First-principles data

Within r2SCAN ΔSCF on HSE06 geometries, an O atom (bonded to 1 Si at 1.66 Å and 2 Al at 1.79 to 1.93 Å; 3.3 Å from the defect's centre; 0.2 Å into the amorphous Al2O3 from the interface) at an O vacancy with added 2 H (charge 0; 0.8 Å into the amorphous Al2O3 from the interface) in a stack of non-crystalline Al₂O₃ layer over a non-crystalline SiO₂ underlayer (remark: atoms' shifts narrowly missed their lab check; one small model of the interface) is found to have an O 1s binding energy shift relative to the average inside the defect-free amorphous Al₂O₃ of 0.23 eV.
Within r2SCAN-D4/SMD//B3LYP-D4, the Si(NHSiH₃)F₂-NHSiH₃ + NH₄⁺/HF₂⁻ reaction in water (Si–N cleavage, silicon nitride cluster model) (associative mechanism, 3 additional explicit waters, preformed etchant complex at 1 mol/L) (remark: this method missed its lab check) is found to have a Gibbs free energy of the third intermediate (adduct) relative to the separated reactants at 25 °C of -37.2 kJ mol⁻¹, a ΔG of adduct intermediate IM4 with respect to the separate reactants at 25 °C of -37.1 kJ mol⁻¹, a Gibbs free energy change at 25 °C on going from the separated reactants to transition state 4 (breaking of the Si-N bond) of -22.5 kJ mol⁻¹ and a ΔG_PC relative to isolated reactants (T = 25 °C) of -50.0 kJ mol⁻¹.
Cl on O's site in amorphous InGaZnO4 of low density (5.24 g/cm³) (at an O site originally bonded to Zn at 2.02 Å, Zn at 2.04 Å, In at 2.22 Å, In at 2.23 Å) was studied in HSE06 (relaxed in HSE06) (remark: a learned potential made the glass; not checked against measurements; one site in one model), where its Fermi level, counted upwards from the conduction band minimum, at which the ion takes two electrons and parts into a neutral O vacancy and a distant ion (charge +1) equals 0.57 eV.
the hydrolysis of the Ge-H bond of GeH₂(GeH₃)-H (a cluster model of germanium) by water assisted by NH₃ in aqueous solution (direct mechanism with no adduct intermediate, 3 additional explicit waters, etchant concentration 1 mol/L) was studied in ωB97M-V/SMD//B3LYP-D4 (remark: this method missed its lab check; ωB97M-V's barriers for Ge and SiGe are far above those from measured etch rates), where its free energy of activation ΔG_act (25 °C, max. rise from reactants or any prior minimum) equals 149.9 kJ mol⁻¹, its per-bond log10 TST rate (rate in s⁻¹) for 1 M etchant at T = 25 °C equals -13.5 and its log10 k_Eyring (second order, per bond, k in L mol⁻¹ s⁻¹, dilute limit, 25 °C) equals -13.5.
Within a collision-limit estimate on CCSD(T)//PBE0-D3(BJ), the gas-phase reaction AlMeCl2(py) → AlMeCl2 + pyridine (py: pyridine) (remark: not checked against measurements) is found to have a log10(k∞,max/s⁻¹) at 200 °C of 2.8, a log10(k∞,max/s⁻¹) at 300 °C of 5.6 and a log10(k∞,max/s⁻¹) at 400 °C of 7.5.
zincblende ZnO with 4.17% Ga and 2.08% charge-compensating vacancies on the cation sublattice (zero pressure, one Zn₄₅Ga₂O₄₈ SQS) was studied in r2SCAN+rVV10, where its a-axis length equals 4.536 Å.
Cu on Si's site in 3C-SiC [F-43m] (3C polytype, charge +1, spin 1, about C3v symmetry, nucleus: Si with 4 C at 1.87 to 1.90 Å, 3.13 Å from the atom with the most spin, mean of 3 alike) was studied in HSE06, where its Voronoi spin population of the atom equals 0.004 electrons, its spin-up minus spin-down s occupation in the atom's PAW sphere equals 0.001 electrons and its p-orbital spin population in the atom's PAW sphere equals 0.002 electrons.
Within r2SCAN+rVV10, polar orthorhombic (Pca21) HfO2 with Mg on 3.12% of the cation sites and W on 3.12% of the cation sites (stress-free, one quasi-random Hf30MgWO64 cell, single domain, axis 1 the long one and 3 along the polarization as counted from fluorite) (remark: not checked against measurements) is found to have a piezoelectric coefficient e33 of -1.43 C m⁻², a piezoelectric coefficient e31 of -1.90 C m⁻², a piezoelectric coefficient e32 of -1.50 C m⁻², a piezoelectric coefficient e15 of -0.29 C m⁻² and a piezoelectric coefficient e24 of 0.63 C m⁻².
Within HSE06, the Au_Al defect in α-aluminum(III) oxide [No. 167] (charge -1, spin 1/2, about C1 symmetry, nucleus: Al with 6 O at 1.84 to 2.01 Å, 2.86 Å from the atom with the most spin) (remark: the isotropic part lacks core polarization) is found to have an aluminum-27 A-tensor principal value closest to zero of -4.99 MHz, an intermediate-magnitude principal value of the ²⁷Al hyperfine tensor of -6.22 MHz and a principal ²⁷Al hyperfine coupling of largest magnitude of -6.79 MHz.
carbon-doped GaAlAs₂ (P-4m2) containing 6.8×10²⁰ cm⁻³ of substitutional C_Ga (6.25% of that sublattice) (periodically doped ordered alloy, neutral impurities, r2SCAN cell parameters from before doping, excluding SOC) was studied in r²SCAN (remark: not checked against measurements; one dopant per cell can't show mixed charge states), where its free carriers per dopant in the host bands equals 0.00.
The Fᵢ defect in Nb₄N₃ [No. 139] (lowest-energy site, F referenced to gas-phase F₂) was studied in PBEsol on rescaled r2SCAN geometries (remark: not checked against measurements; the lowest interstitial has a host atom off its site, which may take a high barrier to reach), where its solution energy E_sol excluding zero-point energy equals -0.99 eV and its zero-point-corrected dissolution energy (zero-point term from r²SCAN) equals -0.98 eV.
B penetration into Ru(101̄0) (1.4 B atoms per nm², from the lowest-energy adsorption site to the lowest-energy subsurface site at depth ≤ 2.15 Å) was studied in RPBE + harmonic transition-state theory on rescaled rev-vdW-DF2 geometries and vibrations (remark: not checked against measurements), where its log₁₀ rate constant (s⁻¹) at 200 °C equals -2.0, its log₁₀ rate constant (s⁻¹) at 300 °C equals 0.6 and its log₁₀ rate constant (s⁻¹) at 400 °C equals 2.4.
Within r²SCAN, the (Cuᵢ–La_Hf) defect complex in m-hafnium(IV) oxide (net spin moment: 0 μB for charge 0, 1 μB for charge -1, metastable defect configuration for charge 0) (remark: one charge is never the lowest (negative U)) is found to have a generalized coordinate change ΔQ, charge states 0/-1 of 2.80 amu^½ Å and a maximum atomic displacement between charge states 0 and -1 of 0.21 Å.
Within r²SCAN, the Heᵢ defect in palladium [No. 225] (most stable position, He coordination: 6 Pd) (remark: run without spin, though r2SCAN would give the crystal moments; rough, from a coarse k-mesh) is found to have a trace of the relaxation volume tensor of 8.6 Å³.
Within r2SCAN+rVV10, a freestanding (011)-oriented Hf₀.₅Zr₀.₅O₂ thin film 8 cation layers thick, cut from the ferroelectric orthorhombic Pca2_1 phase (polar axis: c, cation order: alternating Hf/Zr planes, cell: 1×2 (75 Å²), adsorbates per cell: 3 OH⁻ (positive face) and 3 H⁺ (negative face)) (remark: not checked against measurements; it may have no barrier to the lower form; only metastable) is found to have a layer-resolved ECoN, cation layer 1 from the positive (P+) polar surface of 5.4, a layer-resolved ECoN, cation layer 2 from the positive (P+) polar surface of 6.8, a layer-resolved ECoN, cation layer 3 from the positive (P+) polar surface of 6.7, a layer-resolved ECoN, cation layer 5 from the positive (P+) polar surface of 7.0 and a layer-resolved ECoN, cation layer 6 from the positive (P+) polar surface of 6.7.
Within r²SCAN, beryllium monoxide [No. 186] (wurtzite phase, under pure shear stress on the (0001) plane in the [11̄00] direction) is found to have an interatomic distance of the most elongated Be-O neighbor pair at 17.5% applied shear strain of 1.727 Å, an interatomic distance of the most elongated Be-O neighbor pair at 21% applied shear strain of 1.748 Å, an interatomic distance of the most elongated Be-O neighbor pair at 24.5% applied shear strain of 1.772 Å, an interatomic distance of the most elongated Be-O neighbor pair at 28% applied shear strain of 1.789 Å and an interatomic distance of the most elongated Be-O neighbor pair at 31.5% applied shear strain of 1.762 Å.
Within PBE0-D3(BJ)/SMD//B3LYP-D4, the aqueous cleavage of the Si-N bond of Si(OSiH3)(NH2)2-NHSiH3 (a cluster model of silicon oxynitride) by H2PO4⁻ (3 further explicit waters, etchant at 1 mol/L, associative path) (remark: this method missed its lab check; the change with temperature is unreliable; ωB97M-V's Si-N barriers are far below those from measured etch rates) is found to have a per-bond log10 TST rate (rate in s⁻¹) for 1 M etchant at T = 80 °C of 7.0 and a per-bond log10 TST rate (rate in s⁻¹) for 1 M etchant at T = 160 °C of 6.2.
Within PBE0-D3(BJ)//ωB97X-D3(BJ), the gas-phase reaction Hf(CH3)2Cp2 + HOSiH2OSiH2OH → Hf(OSiH2OSiH2OH)(CH3)Cp2 + CH4 (path: direct proton transfer from the second OH; second reactant: a molecular model of a pair of neighbouring silanols; surface modeled: silica) (remark: not checked against measurements) is found to have an activation enthalpy at 298 K relative to the separated reactants on the singlet surface of 1.9 kJ mol⁻¹.
H₃O⁺-assisted cleavage of the Ga–O bond by HF in water for the Ga(OH)F(H₂O)-OGa(OH)₂(H₂O) cluster model of Ga₂O₃ (with 3 extra waters treated explicitly, 1 mol L⁻¹ preassembled etchant, metal first coordinates the incoming group) was studied in r2SCAN-D4/SMD//B3LYP-D4 (remark: this method missed its lab check; includes the metal's uptake of water; the metal may hold too few waters; forms with a further bridge, which can be much lower, were left out), where its ΔG_PC relative to isolated reactants (T = 25 °C) equals -64.5 kJ mol⁻¹.
Within r2SCAN-D4//ωB97X-D3(BJ), the gas-phase ion-pair formation e⁻ + MnCp(CO)(N2) → Mn(CO)(N2)⁺ + Cp⁻ + e⁻ (remark: not checked against measurements; a ground state's spin is unsure) is found to have a thermodynamic threshold (T = 0 K) of 8.65 eV.
the reaction of Mo(CH₂CHCH₂)₄ with HCl to form Mo(CH₂CHCH₂)₃Cl and CH₃CHCH₂ in the gas phase was studied in ωB97X-D3(BJ), where its Δ_rS(298 K, 1 bar) equals 80.1 J/(mol K) and its ΣZPE(products) − ΣZPE(reactants) equals 0.4 kJ mol⁻¹.
the gas-phase ligand-exchange TS for ReF₆ + Al(C₂H₅)₃ → Re(C₂H₅)F₅ + Al(C₂H₅)₂F (doublet PES) was studied in ωB97X-D3(BJ), where its imag. freq. (abs. value) equals 135 cm⁻¹, its sum of Hirshfeld charges on the atoms of the first reactant equals 0.14 e and its net spin population on the first reactant fragment equals 0.97.
Within HSE06, Li_i near the a-Al₂O₃/a-InGa₃Zn₂O₈ interface (0.6 Å into the amorphous Al2O3 from interface 2, bonded to 1 Al + 5 O at charge +1, Fermi level at the VBM of amorphous InGa3Zn2O8, against bcc Li) (remark: one site in one model; a hybrid's energy for a metal is a doubtful reference; not checked against measurements) is found to have an E_form(q = +1) of -4.11 eV.
cyclo[C(CH₃)(SiH₂)CHCHCHCH](ads) → cyclo[C(CH₃)(SiH)CHCHCHCH](ads) + H(ads) on Si-terminated ZrSi₂(021), axes ordered c < a < b was studied in rev-vdW-DF2 (remark: not checked against measurements), where its ΔE_rxn (species adsorbed separately) equals -0.26 eV.
Within r²SCAN, an In atom (with a share of the trapped electrons; neighbours O at 2.15, 2.17, 2.18, 2.22 and 2.29 Å; nearest metal In at 2.94 Å; 1.89 Å from the defect) at an O vacancy with one H 2.5 Å away (charge -1; as H on metal; the missing O was bonded to 2 In and 2 Zn; the metals nearest to the vacant site are In at 1.6 Å, In at 1.9 Å, In at 2.5 Å, Zn at 2.5 Å and Zn at 2.8 Å) in amorphous phase of In-Ga-Zn-O with 5:1:6 cation stoichiometry (remark: such values missed their lab check, which had only other elements; a learned potential made the glass; it may ionize in a larger cell; metals trap two of the electrons, and in HSE06 such forms are almost never as stable as charge +1; includes a lasting rearrangement of the glass) is found to have a C_Q(¹¹⁵In) of 88 MHz and an asymmetry η_Q of the quadrupole coupling tensor of 0.67.
Within harmonic transition-state theory on r2SCAN+rVV10//rev-vdW-DF2, the elementary step HCOOH* → HCO* + OH* over Mo(110) in the presence of 2.9 preadsorbed (CH₃)₃CN species per nm² (1.75 nm² of surface per periodic cell) (remark: the same calculation in rev-vdW-DF2 missed its lab check on clean surfaces' barriers; any barrier to entering the layer is left out) is found to have a log10 of the reactive uptake coefficient at 300 °C, excluding site blocking by the layer of 0.0.
An O atom (neighbours Zn at 1.90 Å (which has 2 O), In at 2.07 Å (5 O), In at 2.13 Å (5 O); 3.03 Å from the defect) at an O vacancy holding one H (charge 0; as H on metal; the missing O was bonded to 1 Ga and 3 Zn; nearest metals Zn at 1.5 Å, Zn at 1.9 Å, Zn at 2.3 Å, Ga at 2.5 Å and In at 3.6 Å) in amorphous In-Ga-Zn oxide (In:Ga:Zn = 1:3:6) was studied in LAK on r2SCAN geometries (remark: a learned potential made the glass; it may ionize in a larger cell; this form is never the stable one in HSE06), where its s-like net spin within the atom's PAW radius equals 0.006 electrons and its p-orbital spin population in the atom's PAW sphere equals 0.042 electrons.
interstitial H near the interface of nitrided SiO2 on 4H-SiC(11-20) (2.3 Å into the amorphous SiO2 from interface 1, bonded to 1 N at charge +1, bonded to 1 Si at charge -1, Fermi level at the VBM of 4H-SiC, against H2 molecules) was studied in HISS (remark: one site in one model; not checked against measurements), where its E_form(q = 0) equals 2.55 eV.
Si–N bond cleavage in the silicon nitride cluster model Si(NH₂)(OH)₂-NH₂ by HF with HCl in aqueous solution (associative mechanism, 3 additional explicit waters, preformed etchant complex at 1 mol/L) was studied in ωB97M-V/SMD//B3LYP-D4 (remark: this method missed its lab check; the change with temperature is unreliable; ωB97M-V's Si-N barriers are far below those from measured etch rates), where its free energy of activation ΔG_act (80 °C, max. rise from reactants or any prior minimum) equals 40.0 kJ mol⁻¹ and its log10 of the Eyring rate constant per bond (s⁻¹) at 80 °C and 1 M preassociated etchant equals 6.9.
Within HSE06 ΔSCF on r2SCAN+rVV10 geometries, a Sn atom (in C6H18N3Sn; bonded to 3 N, and to O of the surface) of the adsorbed product of the step O-H* + Sn(NMe2)4 → O-Sn(NMe2)3* + HNMe2 on hydroxylated (111) surface of bixbyite-type In₂O₃ with a bridging OH coverage of 3.4 nm⁻² (surface coverage 0.56 nm⁻²) (remark: its lab check passed, but had no case like this; its calibration, in a metal, may not carry over; the product may have lower forms) is found to have a Sn 3d5/2 BE (vs. E_vac of the adsorbate-free surface, one-point calibration to experiment) of 491.13 eV.
The Re_Ga defect in gallium mononitride (charge +3, spin 1/2, about Cs symmetry, nucleus: Ga with 4 N at 1.91 to 2.08 Å, 3.25 Å from the atom with the most spin, mean of 2 alike) was studied in HSE06 (remark: the isotropic part lacks core polarization), where its gallium-69 contact hyperfine constant equals 60.0 MHz and its dipolar hyperfine coupling T(⁶⁹Ga) (A∥ = A_iso + 2T) equals 5.87 MHz.
Within r²SCAN, HfO₂, tetragonal, S.G. P42/nmc, cation sites 3.12% Si and 3.12% Sn (zero pressure, one Hf₃₀SiSnO₆₄ SQS) (remark: the same calculation in r2SCAN+rVV10 missed its lab check; the tetragonal cell is distorted, and is tetragonal only on average) is found to have an energy relative to the polar orthorhombic Pca2_1 phase of 16.0 meV per formula unit.